Simulation summary

Ba3SrNi4O8 (Imm2), +1% uniaxial strain along [001]
functional: PBEsol
remark: doubtful: the gap is so narrow that the bands may be inverted
hole effective mass m_h* harmonically averaged over directions: 1.110 m_e

Ca2LuSbO6 (C2/m, no. 12)
functional: AM05
remark: doubtful
hole effective mass m_h* harmonically averaged over directions: 1.711 m_e

Kr (P63/mmc, no. 194), +2% uniaxial strain along [1-100], other dimensions held
functional: rVV10
hole effective mass m_h* harmonically averaged over directions: 1.819 m_e

HgCd4Se2Te3 (R3m, no. 160)
functional: r²SCAN
hole effective mass m_h* harmonically averaged over directions: 0.142 m_e

C16H10ZnN4O2 (P-1, no. 2), at 2 GPa
functional: r2SCAN+D3(BJ)
hole effective mass m_h* harmonically averaged over directions: 1.819 m_e

Mg2Al2Se5 (P-3m1)
functional: r2SCAN+D3(BJ)
hole effective mass m_h* harmonically averaged over directions: 0.692 m_e

LiGa2PSe2 (I-4m2, no. 119)
functional: LDA
hole effective mass m_h* harmonically averaged over directions: 0.359 m_e

C3H5N9 (P-1, no. 2), +2% biaxial strain in the (001) plane, other dimensions held
functional: r²SCAN
hole effective mass m_h* harmonically averaged over directions: 5.840 m_e

WMoAs2Br2 (P3m1, no. 156), -1% biaxial strain in the (0001) plane
functional: rev-vdW-DF2
hole effective mass m_h* harmonically averaged over directions: 1.391 m_e
strain energy: 2.560 meV atom⁻¹
average in-plane stress (tensile positive): -1.926 GPa

Pb2SeBr2 (R-3m)
functional: rev-vdW-DF2
hole effective mass m_h* harmonically averaged over directions: 0.523 m_e
shear modulus (VRH average): 10.90 GPa
Young's modulus E in the Hill approximation: 27.97 GPa
C11: 45.62 GPa
C12: 14.22 GPa

AgCd2InSe4 (Cm)
functional: mTASK
remark: doubtful
hole effective mass m_h* harmonically averaged over directions: 0.428 m_e

ordered Mg0.25Zn0.75Te (P-4m2, no. 115)
functional: LDA
hole effective mass m_h* harmonically averaged over directions: 0.233 m_e

Sn2SBr2 (R-3m, no. 166)
functional: r2SCAN+rVV10
hole effective mass m_h* harmonically averaged over directions: 0.355 m_e
shear modulus (VRH average): 11.93 GPa
Young's modulus E in the Hill approximation: 30.78 GPa
C11: 51.14 GPa
C12: 17.16 GPa

bismuth oxide BiO2 (C2/c, no. 15), +2% biaxial strain in the (001) plane
functional: r²SCAN
remark: doubtful
hole effective mass m_h* harmonically averaged over directions: 1.960 m_e

CrO (P42/mmc), -0.8% biaxial strain in the (001) plane
functional: r²SCAN
remark: doubtful
hole effective mass m_h* harmonically averaged over directions: 3.666 m_e

hafnium titanium iron phosphide HfTiFe3P2 (R3m, no. 160)
functional: PBEsol
hole effective mass m_h* harmonically averaged over directions: 0.536 m_e
median of the energy distribution of optical transitions: 2.328 eV

ordered Hf0.5Zr0.5O2 (Cmmm, no. 65), +2.25% shear strain between [100] and [001]
functional: r²SCAN
hole effective mass m_h* harmonically averaged over directions: 1.942 m_e
strain energy: 2.204 meV atom⁻¹
shear stress: 2.480 GPa

Ag2HgSiS4 (Pmn21, no. 31)
functional: MGGAC
hole effective mass m_h* harmonically averaged over directions: 1.007 m_e
median of the energy distribution of optical transitions: 6.435 eV

rubidium niobium oxide Rb3NbO4 (I-42m, no. 121), +4.5% biaxial strain in the (100) plane
functional: SCAN
remark: doubtful
hole effective mass m_h* harmonically averaged over directions: 4.351 m_e

wurtzite MgO
functional: PBEsol
hole effective mass m_h* harmonically averaged over directions: 0.987 m_e

C12H16CdN2O8 (C2/m, no. 12), at 3 GPa
functional: r2SCAN+D3(BJ)-ATM
remark: doubtful
hole effective mass m_h* harmonically averaged over directions: 2.902 m_e

C17H10N5O8Se4 (P-1, no. 2)
functional: LDA
hole effective mass m_h* harmonically averaged over directions: 2.354 m_e

RbYBiH (R3m)
functional: r²SCAN
remark: doubtful
hole effective mass m_h* harmonically averaged over directions: 1.508 m_e

cesium nickel iridium chloride CsNiIrCl6 (P312, no. 149)
functional: HLE17
remark: doubtful
hole effective mass m_h* harmonically averaged over directions: 4.269 m_e

Ca2SiS4 (P21/m, no. 11)
functional: optB88-vdW
hole effective mass m_h* harmonically averaged over directions: 0.709 m_e

Cs2HfBr5I (I4mm, no. 107), +1% biaxial strain in the (110) plane
functional: HLE17
hole effective mass m_h* harmonically averaged over directions: 1.492 m_e

Ca2AuO2Cl (R-3m, no. 166), -2% biaxial strain in the (0001) plane
functional: PBEsol
remark: doubtful
hole effective mass m_h* harmonically averaged over directions: 1.380 m_e

delafossite AgInO2 (R-3m, no. 166), -1% biaxial strain in the (11-20) plane
functional: LDA
remark: doubtful: the gap is so narrow that the bands may be inverted
hole effective mass m_h* harmonically averaged over directions: 0.926 m_e

Ga2Al3As4Sb (Imm2, no. 44)
functional: WC
hole effective mass m_h* harmonically averaged over directions: 0.162 m_e

lanthanum cesium selenide LaCsSe2 (R-3m, no. 166)
functional: PBEsol+SOC
hole effective mass m_h* harmonically averaged over directions: 0.589 m_e

Zn3SeTe2 (C222, no. 21), -0.75% biaxial strain in the (001) plane
functional: PBEsol
hole effective mass m_h* harmonically averaged over directions: 0.311 m_e
strain energy: 0.970 meV atom⁻¹
average in-plane stress (tensile positive): -0.721 GPa

Cs2HfF4Cl2 (C2/m, no. 12)
functional: r²SCAN
remark: doubtful
hole effective mass m_h* harmonically averaged over directions: 3.350 m_e